Simulation summary

Formula & Functional & Energy relative to the initial configuration [eV] \\
\hline
SiO2: α-quartz with 2 O added, structure f2001a & PBEsol & -2.56 \\
Si: silicon with 1 C, 1 N and 2 H added, and 1 Si removed, in charge state −1, structure 961af8 & PBEsol & -0.11 \\
HfO2: monoclinic HfO2 with 1 F, 1 La and 1 O added, and 1 Hf removed, in charge state −2, structure aca6ce & r2SCAN meta-GGA & 0.34 \\
BN: monolayer hexagonal BN with 3 C added and 2 N removed, structure ee7542 & r2SCAN meta-GGA & -5.03 \\
GaN: GaN with 4 H added, structure f9afae & PBEsol & -2.87 \\
Al2O3: α-Al2O3 with 4 N added and 2 O removed, in charge state −2, structure 72e191 & PBEsol & -2.48 \\
TiN: the TiN(001) surface with 1 O and 2 H added, and 1 Ti removed, structure 2bd956 & PBEsol & -1.64 \\
MgO: MgO with 3 N added, in charge state +1, structure 6f0f87 & PBEsol & -0.67 \\
MoS2: monolayer MoS2 with 2 C and 1 O added, and 2 S removed, structure d3d83f & PBEsol & 1.06 \\
SiC: 4H-SiC with 2 C added and 1 Si removed, structure be7b9d & r2SCAN meta-GGA & -4.18 \\
Ru: the Ru(0001) surface with 1 N, 1 O, 1 Ru and 1 H added, structure 911a2d & r2SCAN meta-GGA & -1.79 \\